When Mo-doped SnO2 (P42/mnm, 6.25% of Sn sites substituted, 1.7×10²¹ cm⁻³) (periodic charge-neutral doping, pristine r2SCAN lattice constants, SOC not included) is calculated with LAK on r2SCAN geometries (remark: not checked against measurements), the calculated mean energy of the lowest majority-spin impurity band in the gap (above the valence band edge) is 1.23 eV, the calculated bottom of the lowest majority-spin impurity band in the gap (above the valence band edge) is 1.16 eV, the calculated top of the lowest majority-spin impurity band in the gap (above the valence band edge) is 1.29 eV, the electron filling of the lowest-lying majority-spin impurity band within the bandgap is 100 %, the share on Mo of the lowest majority-spin impurity band in the gap is 77 % and the share on Mo's neighbors of the lowest majority-spin impurity band in the gap is 9 %.
We ran DFT-r2SCAN on an In atom (with a share of the trapped electrons; neighbours O at 2.22, 2.25, 2.25, 2.28 and 2.30 Å; nearest metal Ga at 2.92 Å; 1.92 Å from the defect) at an O vacancy (charge 0; the missing O was bonded to 1 In, 1 Ga and 2 Zn; nearest metals Ga at 1.5 Å, In at 1.9 Å, Zn at 2.2 Å, Zn at 2.5 Å and In at 3.5 Å) in amorphous InGaZnO4 quenched at 270 K/ps (remark: such values missed their lab check, which had only other elements; a learned potential made the glass) and found that its nuclear quadrupole interaction constant C_Q(¹¹⁵In) is -128 MHz and its quadrupolar asymmetry parameter ηQ is 0.31.
We ran PBE0-D3(BJ) on r2SCAN+rVV10 geometries on the reaction Al-O + NH3 → Al-NH2 + H-O of one molecule with one Al-O bond in glassy HfAl2O5 (attack on the Al of an AlO4 unit at one 1.8 Å bond chosen for a low saddle point, leaving O shared by 3 Al at 120° and 131° to that bond) (remark: the same calculation in r2SCAN+rVV10 missed its lab check on reaction energies; a learned potential made the glass; other bonds change too; the search is unsure in glasses with a metal; includes a lasting rearrangement of the glass) and found that its energy of the product minus that of the free molecule plus the empty glass is -0.17 eV.
When gaseous MoCl2(OEt) (name: dichloro(ethoxo)molybdenum) is calculated with B2GP-PLYP-D3(BJ)//ωB97X-D3(BJ) (remark: not checked against measurements), the ionisation energy (vertical) is 8.36 eV, the adiabatic ionization energy is 7.71 eV, the vertical electron affinity is 0.90 eV, the adiabatic electron affinity Eea is 1.60 eV and the negative-ion vertical detachment energy is 2.56 eV.
We ran r2SCAN+rVV10 on bis(ethylcyclopentadienyl)ruthenium adsorbed on a full inhibitor layer of hexamethyldisilazane (bound by SiMe3(NHSiMe3) → Si2C6H18N* + ½ H2; 1.9 per nm²) on bare Ru(0001) (1.57 nm² cell) (remark: not checked against measurements) and found that its energy change on adsorption of the intact molecule (negative if bound) is -0.71 eV.
We ran rev-vdW-DF2 on H2O2 on the bare rhodium (111) surface (non-dissociative adsorption, θ = 1.01 nm⁻²) (remark: the same calculation in r2SCAN+rVV10 missed its lab check; at best metastable, as a reacted form is lower in r2SCAN+rVV10) and found that its adsorption energy, defined as E(adsorbate/surface) − E(surface) − E(free adsorbate) is -0.63 eV.
When the reaction Cl* + H* → HCl(g) (recombinative desorption) with one atom from each of two neighbouring top atoms that aren't dimerised (GeH-Cl and SnH-H) on Ge(001)-(2×1):H surface, apart from the reacting sites (2.56 nm² surface cell) is calculated with r2SCAN+rVV10 (remark: not checked against measurements), the ΔE_rxn (separated products) is 0.29 eV, the reaction energy ΔE before by-product desorption, products adsorbed is 0.13 eV and the energy needed to release the adsorbed product into the gas phase is 0.17 eV.
When the aqueous oxidation of the Si-Si bond of SiH2(SiH3)-SiH3 (a cluster model of silicon) by ClO⁻ (3 further explicit waters, etchant at 1 mol/L, multistep oxidation) is calculated with ωB97M-V/SMD//B3LYP-D4 (remark: this method missed its lab check), the gas-phase ΔEel part of the activation Gibbs energy at 25 °C is -63.4 kJ mol⁻¹, the solvation part of ΔG_act (continuum model, T = 25 °C) is 61.9 kJ mol⁻¹, the ΔZPE‡ at 25 °C is 7.1 kJ mol⁻¹, the thermal enthalpy part of the Gibbs energy barrier at 25 °C is -0.7 kJ mol⁻¹ and the entropic barrier −TΔS‡ at 25 °C is 55.2 kJ mol⁻¹.
We ran RPBE on L12 Ir3Sc (remark: not checked against measurements) and found that its λep is 0.924, its λtr is 0.918 and its ω_log is 13.0 meV.
We ran rev-vdW-DF2//r2SCAN+rVV10 on the etch reaction 1/2 In2O3(s) + 3 CH3SH(g) → In(SCH3)3(g) + 1.5 H2O(g) of bulk crystalline In2O3 in Ia-3 (remark: only r2SCAN+rVV10 has a lab check's verdict) and found that its overall reaction energy per removed atom is 0.39 eV.
When the gas-phase dissociation Hacac⁻ → acac⁻ + H (parent molecule: acetylacetone (enol), acac: the neutral radical of the acetylacetonato ligand) is calculated with ωB97M-V//ωB97X-D3(BJ) (remark: not checked against measurements; more diffuse functions might bind the anion more; the ion is at best metastable; a dipole-bound anion wouldn't show in this basis), the D(0 K) is 1.14 eV.
When SiH3SiH surface species on a NiSi2(111) slab with silicon termination is calculated with r2SCAN+rVV10//rev-vdW-DF2 (remark: the same calculation in rev-vdW-DF2 missed its lab check), the ΔEf [SiH4(g)/H2(g) reference] is -0.54 eV.
We ran a collision-limit estimate on ωB97M-V//PBE0-D3(BJ) on the gas-phase reaction WCl(NH2)5 → WCl(NH2)4 + NH2 (remark: not checked against measurements) and found that its upper-limit estimate of log10(k∞ / s⁻¹) at T = 200 °C is -0.5, its upper-limit estimate of log10(k∞ / s⁻¹) at T = 300 °C is 3.0 and its upper-limit estimate of log10(k∞ / s⁻¹) at T = 400 °C is 5.4.
When fcc Ir(100) with one surface Ir vacancy per cell (118 Å² surface cell) is calculated with PBEsol + Boltzmann transport (remark: the same calculation in r2SCAN missed its lab check), the drift-momentum loss fraction 1 − p on electron scattering (specular = 0) is 0.521, the thickness-normalised excess resistivity Δρ·d for one surface of a thick film is 3.82 μΩ cm nm, the effective diffuse-scattering area per defect is 30.5 Å² and the defect contribution to resistivity times film thickness, relative to the clean surface and normalized to 1 defect/nm² is 2.24 μΩ cm nm.
When H2 adsorbed on a full inhibitor layer of pyrrole (bound by pyrrole + OH* → C4H4N* + H2O; 2.7 per nm²) on amorphous Al2O3 with 7.2 OH per 100 Å² of surface (1.11 nm² supercell) is calculated with r2SCAN+rVV10 (remark: one patch of a glass that a learned potential made; the slab has a lower form), the shortest adsorbate–surface H–Al distance (H of the adsorbate, Al of the surface) is 2.55 Å and the net QTAIM (Bader) charge of the adsorbed species is -0.01 e.
We ran r2SCAN+rVV10//rev-vdW-DF2 on the bond-breaking step MoCl5* → MoCl4* + chlorine adatom on molybdenum (110) with a preadsorbed NH density of 10.7 nm⁻² (surface cell area 1.12 nm²) (remark: the same calculation in rev-vdW-DF2 missed its lab check on clean surfaces' barriers; the barrier may be too high, as the path starts above the reactants' lowest state; the layer rearranges into a higher form than its reference, and a lower one may exist) and found that its transition-state energy relative to the gas-phase reactant is -2.12 eV.
When atomic H adsorbed on Al/Ni-terminated NiAl(110) precovered with 1.8 Ni(Cp) per nm² (surface cell area 1.64 nm²) is calculated with rev-vdW-DF2, the nearest surface Ni distance from adsorbate H is 1.69 Å.
When C2H5SH adsorbed on the clean TiN(100) surface (non-dissociative adsorption, θ = 0.86 nm⁻²) is calculated with r2SCAN+rVV10, the surface preparation energy (distortion to the adsorption geometry) is 0.06 eV, the adsorbate contribution to the deformation energy is 0.03 eV, the interaction energy of the deformed adsorbate and surface is -0.94 eV and the dispersion component of the adsorption energy from the nonlocal correlation functional is -0.33 eV.
We ran transition-state theory on ωB97M-V//r2SCAN+rVV10 on HfCl4 adsorbed on La2O3(0001) (hexagonal, hydroxylated, 10.0 OH/nm²) (1.20 nm² supercell, gas pressure 10 Pa) (remark: not checked against measurements; includes a rearrangement of the surface; the slab has a lower form; the surface has many forms, and lower ones may exist) and found that its log10 of the equilibrium site occupancy (fraction of sites) by the intact molecule at 250 °C, neglecting reactions is 0.0.
We ran rev-vdW-DF2 on the reaction Pt(MeCp)(CH3)3* + H* → Pt(MeCp)(CH3)2* + CH4* on Si-terminated PtSi(011) (axes b < a < c) and found that its TS Pt···C distance (bond cleavage) is 2.46 Å, its length of the forming C-H bond in the transition state is 1.51 Å, its absolute value of the transition-state imaginary frequency, frozen slab is 811 cm-1, its Bader charge on the adsorbate in the transition state (net) is -0.56 e and its ZPE correction to the forward barrier is -0.09 eV.
When a free-standing (101) slab of tetragonal (P42/nmc) HfO2 with 6 cation layers (indices based on a 3.6 × 3.6 × 5.2 Å unit cell, no adsorbates, 2 Dy_Hf + 1 V_O per 45 Å² cell, dopants at the slab center) is calculated with PBEsol on r2SCAN+rVV10 geometries (remark: not checked against measurements; the doped film is only metastable), the solution energy (taking up bixbyite Dy2O3 and giving off monoclinic HfO2) is -0.232 eV per Dy and the doping-induced change in vacuum-level offset (absolute value) is 0.37 eV.
When the reaction cyclo[C(CH2CH3)(SiH3)CHCHCHCH]* → (EtCp)* + SiH3* on Ru/Si-terminated CsCl-type RuSi(110) is calculated with RPBE//rev-vdW-DF2 (remark: not checked against measurements), the reaction energy E_rxn, non-interacting separate adsorbates is 0.02 eV.
When Cu self-diffusion along the Σ17 (410)[001] symmetric tilt grain boundary in fcc Cu is calculated with DFT-PBEsol (remark: the same calculation in r2SCAN missed its lab check; may depend on the cell's width), the migration energy of the Cu self-interstitial atom (SIA) in the [1-40] direction is 2.76 eV.
When an In atom (bonded to 5 O at 2.08 to 2.23 Å) in amorphous In-Ga-Zn oxide (In:Ga:Zn = 4:1:1) (defect-free, quenched sample 1) is calculated with LAK on r2SCAN geometries (remark: such values missed their lab check, which had only other elements; a learned potential made the glass), the nuclear quadrupole interaction constant C_Q(¹¹⁵In) is 263 MHz.